DFT results

DFT-r2SCAN predicts that Ba$_2$Sr$_2$Au$_2$O [I4/mmm] has a formation energy of -1.19 eV/atom.

DFT-r2SCAN gives Ba$_3$RhC$_3$N$_3$ [P6$_3$/m] a formation energy of -0.78 eV/atom.

mBEEF predicts that CdHg3Se2S2 [Cmm2] has a formation energy of -0.31 eV/atom.

optB88-vdW predicts that Mg$_3$LaAl$_8$ [P3m1] (remark: doubtful: it includes the strain energy of another functional's geometry) has a formation energy of -0.16 eV/atom.

DFT (LDA) gives IrPtNi$_2$Si$_4$ [Pm] (remark: doubtful: it includes the strain energy of another functional's geometry) a formation energy of -0.66 eV/atom.

PET-OMat-S (machine-learned potential) predicts that SrCaRuCuZn$_6$ [Cm] has a formation energy of -0.14 eV/atom.

DFT-PBEsol gives CoPt3Cu3 [R3m] a formation energy of 0.06 eV/atom.

DFT-r2SCAN gives BeZn$_3$Se$_2$S$_2$ [Cmm2] a formation energy of -0.94 eV/atom.

DFT-PBEsol gives Nb$_2$CP MAX phase a formation energy of -0.90 eV/atom.

r²SCAN+D3(BJ) gives RbNaMg2P2 [P4mm] a formation energy of -0.76 eV/atom.

r²SCAN+rVV10 gives Ba$_2$NiF$_6$ [P$\bar{3}$m1] a formation energy of -3.62 eV/atom.

AM05 predicts that Zn$_4$Cd$_2$SnO$_8$ [I4/mmm] has a formation energy of -1.27 eV/atom.

DFT-PBEsol predicts that MgZnAl [P-62m] has a formation energy of -0.06 eV/atom.

PET-OMAD-S (machine-learned potential) gives TiIrAu [C2/m] a formation energy of -0.54 eV/atom.

DFT (LDA) predicts that ordered Mo$_2$As$_{2.5}$P$_{0.5}$ [Cm] (remark: doubtful: it includes the strain energy of another functional's geometry) has a formation energy of -0.34 eV/atom.

DFT-r2SCAN gives gallium diiodide [C2] a formation energy of -0.65 eV/atom.

DFT-r2SCAN predicts that LiAg$_3$Lu$_4$Te$_8$ [P$\bar{3}$m1] has a formation energy of -1.12 eV/atom.

DFT-HSE06 gives Sc$_2$RuSn [P4/mmm] (remark: doubtful: it includes the strain energy of another functional's geometry) a formation energy of -0.74 eV/atom.

MACE-MPA-0 (machine-learned potential) gives Sc$_3$Cu$_3$SeS$_5$ [P31m] a formation energy of -1.25 eV/atom.

rev-vdW-DF2 predicts that NbPt$_2$SeS$_2$Te$_3$ [Cm] has a formation energy of -0.40 eV/atom.

DFT-HSE06 gives Ti5Nb5Mo2 [C2/m] a formation energy of 0.02 eV/atom.

DFT (LDA) gives Cu4C4N4SeS3 [R3m] (remark: doubtful: it includes the strain energy of another functional's geometry) a formation energy of 0.15 eV/atom.

r²SCAN+SOC gives W$_2$IrRh [P4/mmm] (remark: doubtful: it includes the strain energy of another functional's geometry) a formation energy of -0.21 eV/atom.

BLYP predicts that LaCoBN [P4/nmm] (remark: doubtful: it includes the strain energy of another functional's geometry) has a formation energy of -0.92 eV/atom.

PET-MAD-S 1.6 (machine-learned potential) gives CaAu$_4$Cd$_2$ [I4/mmm] a formation energy of -0.49 eV/atom.

vdW-DF2 gives Ca$_3$PBrCl$_2$ [P4/mmm] a formation energy of -2.32 eV/atom.

DFT (LDA) predicts that ordered Ga$_{0.5}$Al$_{0.5}$Cl$_2$ [P2$_1$/c] (remark: doubtful: it includes the strain energy of another functional's geometry) has a formation energy of -1.46 eV/atom.

DFT-HSE06 predicts that Ti$_5$Sb$_3$ [I4/mcm] (remark: doubtful: it includes the strain energy of another functional's geometry) has a formation energy of -0.53 eV/atom.

SOGGA gives monoclinic CdZnSnCaO4 [Pm] a formation energy of -1.60 eV/atom.

DFT-HSE06 predicts that La$_8$AgGa$_2$ [C2/m] (remark: doubtful: it includes the strain energy of another functional's geometry) has a formation energy of -0.29 eV/atom.

r²SCAN+rVV10 predicts that Ti3Pt [Pm-3n] has a formation energy of -0.70 eV/atom.

DFT (LDA) predicts that ordered W$_{0.5}$Mo$_{0.5}$Al [P4mm] (remark: doubtful: it includes the strain energy of another functional's geometry) has a formation energy of -0.17 eV/atom.